Simulation summary

Within r2SCAN+rVV10, Cs2Zn3Zr2S8 (P-1, #2) (remark: doubtful) is found to have an effective mass of electrons of 1.41 m0.

ordered Ba2.5Sr0.5BPO3 (P-6m2, #187) was studied in DFT-PBEsol, where its effective mass of electrons equals 0.88 m0.

SrAlSiP3 (P21) was studied in vdW-DF2 (remark: doubtful), where its effective mass of electrons equals 0.67 m0.

Within DFT (r2SCAN), KMg4P3 (R-3m) is found to have an effective mass of electrons of 0.37 m0.

ordered Zn0.5Cd0.5At2 (P222_1, #17) (periodic 2/2 multilayer) was studied in DFT (r2SCAN), where its effective mass of electrons equals 0.23 m0.

Within r2SCAN+D3(BJ)-ATM, ordered ZnS0.8Te0.2 (I-4, #82) is found to have an effective mass of electrons of 0.17 m0.

SnPtS4 (P3m1, #156) (periodic 1/1 multilayer) was studied in MS-PBEl, where its effective mass of electrons equals 0.56 m0.

Within MGGAC, SrCaAlTaO6 (F-43m, #216) is found to have an effective mass of electrons of 0.84 m0.

rubidium cadmium chloride (RbCdCl3) (P6_3/mmc, #194) was studied in r2SCAN-L, where its effective mass of electrons equals 0.44 m0.

Na2Pb2Se3 (C2/m, #12) was studied in DFT (r2SCAN), where its effective mass of electrons equals 0.48 m0.

Within rVV10, W2STe2Se (Cm) (remark: doubtful: it relaxed to a cell whose proportions differ from the given one's by over 8%) is found to have an effective mass of electrons of 0.55 m0.

Within DFT (r2SCAN), SrGeN2 (I-42d, #122) is found to have an effective mass of electrons of 0.30 m0.

Within r2SCAN+D3(BJ)-ATM, K2TlTaSe4 (I-42m, #121) is found to have an effective mass of electrons of 1.06 m0.

NaCuHgGeSSe3 (P1, #1) was studied in DFT (r2SCAN), where its effective mass of electrons equals 0.09 m0.

Sr3Mg2Cu2As4 (P-3m1, #164) was studied in HISS, where its effective mass of electrons equals 0.37 m0.

Within DFT (r2SCAN), YSc2AlN4 (R3m, #160) is found to have an effective mass of electrons of 0.30 m0.